Calculated properties

* a-In-Zn-O (cation ratio In:Zn = 5:1), In atom (neighbours O at 2.05, 2.14, 2.20, 2.26 and 2.32 Å; nearest metal In at 3.29 Å; 3.48 Å from the defect) at an O vacancy (charge +1; the missing O was bonded to 3 In; nearest metals In at 2.3 Å, In at 2.4 Å, In at 2.8 Å, In at 3.0 Å and In at 3.2 Å): HSE06 on r2SCAN geometries (remark: a learned potential made the glass; it may ionize in a larger cell; this form is never the stable one in HSE06) site-projected s spin magnetisation (PAW sphere) 0.006 electrons, α minus β p-electron population in the atom's PAW sphere 0.000 electrons, local d spin magnetization in the PAW sphere 0.000 electrons